Computed values

## wurtsalt ZrZnN2, +3% isotropic strain within the (0001) plane
HSE results
calculated band gap: 3.22 eV

## MgTe2 [Pnnm]
HSE results
calculated band gap: 1.48 eV

## Be3CdSe2Te2 [R3m]
M06-SX results
calculated band gap: 2.64 eV

## Zn3CdMgS5 [R3m], ε_[1-100] = +1%, uniaxial
HSE results
calculated band gap: 2.86 eV

## Sn2CaSe3 [Immm]
HSE03 results
calculated band gap: 0.71 eV

## rock-salt NbC [Fm-3m], +3.6% shear deformation between [110] and [001]
LDA (VWN) results
calculated band gap: 0.00 eV
measured: unstrained NbC (NaCl type, Fm-3m): band gap 0 eV (a metal, no gap)

## Al2Ag2STe3 [C2], under 1.5 GPa
TASK results
calculated band gap: 2.62 eV

## PtMo2Ti3 [P4/mmm], under 2 GPa
HSE results
calculated band gap: 0.00 eV